{"formula": "Sr4P2ClBr", "sg": "P2/m", "case": "neutral V_P (site 2 of 2), 32-atom cell", "xc": "r²SCAN", "mean outward shift of the defect site's first shell of neighbours [Å]": 0.055, "largest shift of a host atom [Å]": 0.059}
{"formula": "MnCo3Al4", "sg": "P4/mmm", "case": "neutral Mn_Co (site 1 of 2), 32-atom cell, from the pure elements", "xc": "r²SCAN", "remark": "doubtful", "formation energy [eV]": 0.88}
{"formula": "MnZnGa2", "sg": "P4/mmm", "case": "Al_Zn, 1 in 8", "xc": "PBEsol+DMFT", "largest lasting moment of a d shell in the paramagnet [μB]": 2.870, "largest instantaneous moment of a d shell [μB]": 3.161}
{"formula": "Ti5CuAl4", "sg": "P4/mmm", "case": "neutral V_Cu, 40-atom cell", "xc": "r²SCAN", "mean outward shift of the defect site's first shell of neighbours [Å]": -0.019, "largest shift of a host atom [Å]": 0.045}
{"formula": "V4MoPt5", "sg": "P4/mmm", "case": "Au_Pt (site 2 of 3), 20% Au", "xc": "GGA-PBEsol", "density of states within about 0.4 eV of the Fermi level [states/eV per atom]": 0.857}
{"formula": "ScZr5Rh6", "sg": "Cmmm", "case": "(010) surface, 13.8 Å film", "xc": "GGA-PBEsol", "work function [eV]": 4.01}
{"formula": "Tl5AgO2S", "sg": "P4/mmm", "xc": "r²SCAN", "volume [Å³/atom]": 28.2}
{"formula": "Mo2GaC", "sg": "R3m", "xc": "r²SCAN", "density of states within about 0.4 eV of the Fermi level [states/eV per atom]": 0.512}